Within DFT (r2SCAN), a substitutional Pt atom paired with a substitutional B atom in diamond cubic Si in #227 (charge 0, Cs but nearly C3v symmetry, atom: the defect's B, with 3 Si and 1 Pt as neighbours) is found to have a highest single-atom vibrational wavenumber with all other atoms frozen of 555 1/cm, an Einstein wavenumber along the intermediate principal axis (all other atoms fixed) of 506 1/cm and an Einstein wavenumber along the softest principal axis (all other atoms fixed) of 478 1/cm.
Within r2SCAN on r2SCAN+rVV10 geometries, a C atom (in C2H4O; bonded to 3 H and C) of reacted MeCHO (bonded to the surface, from which H2O came loose) on OH-terminated amorphous Al2O3 (7.2 OH nm⁻²) (coverage 0.90 per nm²) (remark: one small patch, and a learned potential made the glass; the surface is metastable, as it has a lower form; other products may be lower) is found to have a Bader effective charge of carbon in the ground state of -0.02 e, a Bader charge on core-ionised C, counting the hole's positive charge of -1.16 e and a core-hole-induced increase in the adsorbate's Bader electron count (overestimates CT) of 0.18.
BHN(C(CH3)(NCH(CH3)2))(CH(CH3)2) adsorbed on Co(0001) was studied in rev-vdW-DF2, where its q_Bader(ads) equals -0.18 e, its work function change upon adsorption at one adsorbate per 1.33 nm² equals -1.51 eV and its highest harmonic wavenumber of the adsorbate equals 3145 1/cm.
the aqueous reaction H3PO4 + Si2H6 → P(O)(OH)2(OSiH3) + SiH4 (undissociated molecules at 1 mol/L in pure water, no explicit solvent) was studied in DLPNO-CCSD(T)/CBS//B3LYP-D4 plus ωB97M-V/SMD solvation (remark: checked against only a few measurements), where its reaction Gibbs energy Δ_rG at 25 °C equals -78.6 kJ mol⁻¹.
Within optB88-vdW//rev-vdW-DF2, the reaction Al(C2H5)3Br* → Al(C2H5)2Br* + C2H5* on Al-terminated Al3Ta(110) (remark: the same calculation in rev-vdW-DF2 missed its lab check; only an estimate, as no saddle converged) is found to have a forward activation barrier from the adsorbed reactant of 0.39 eV.
Within r2SCAN+rVV10//PBE0-D3(BJ), the gas-phase reaction Rh(Me-amd)(CO)2 → Rh(Me-amd)(CO) + CO (Me-amd: N,N'-dimethylacetamidinate) (remark: not checked against measurements) is found to have a ΔH_298K of reaction of 244.0 kJ mol⁻¹.
the aqueous cleavage of the Si-F bond of Si(OSiH3)(OH)2-F (a cluster model of fluorinated SiO2) by OH⁻ (3 further explicit waters, etchant at 1 mol/L, associative path) was studied in ωB97M-V/C-PCM//B3LYP-D4 (remark: this method missed its lab check), where its ΔG of the reactant complex vs. separated reactants (25 °C) equals -27.3 kJ mol⁻¹, its Gibbs activation energy ΔG‡ of TS1 measured from the separate reactants (2 H transfers with formation of the Si-O bond, 25 °C) equals 17.5 kJ mol⁻¹, its relative Gibbs energy of the intermediate adduct (25 °C, separated reactants taken as zero) equals -30.2 kJ mol⁻¹, its Gibbs free energy of TS2 (Si–F bond cleavage) relative to the separated reactants at 25 °C equals -19.1 kJ mol⁻¹ and its G_rel of the product complex (25 °C, reference: infinitely separated reactants) equals -47.0 kJ mol⁻¹.
the aqueous [MoOCl2(H2O)3] complex (distorted octahedral, singlet) was studied in B3LYP-D4/C-PCM with no outer waters, where its highest vibrational wavenumber in the harmonic approximation equals 3829 1/cm.
the reaction RhCp(CO)2* → RhCp(CO)* + CO* on Si-terminated MnP-type RhSi(011) (axes b < a < c) was studied in harmonic transition-state theory on optB88-vdW//rev-vdW-DF2 (remark: the same calculation in rev-vdW-DF2 missed its lab check on barriers; the barrier may be too low, as DFT didn't follow the whole path), where its 200 °C forward rate constant, log10(k/s⁻¹) equals 9.0, its 300 °C forward rate constant, log10(k/s⁻¹) equals 9.7, its 400 °C forward rate constant, log10(k/s⁻¹) equals 10.2, its log10(k_rev/s⁻¹) at 300 °C, per site at unit coverages equals 4.1 and its log10 of the reaction probability per gas-surface collision at 300 °C equals 0.0.
Within ωB97M-V//ωB97X-D3(BJ), the formation of the SiH⁺/O⁻ ion pair in electron collisions with free Si(O)H molecules (remark: not checked against measurements) is found to have an E_th (thermochemical, 0 K) of 12.23 eV.
an Nb atom adsorbed on free-standing graphene containing a divacancy with 4 N-for-C substitutions around its edge (at the transition state for passing through) was studied in r2SCAN+rVV10, where its deformation energy, E_def, of the 2D sheet equals 1.52 eV.
the elementary step WO2Cl2* + Zn* → WO2Cl* + ZnCl* on W(110) was studied in RPBE//rev-vdW-DF2 (remark: a pose with a barely broken bond is lower; only an estimate, as no saddle converged), where its E_act vs. separately adsorbed reactants equals 0.09 eV.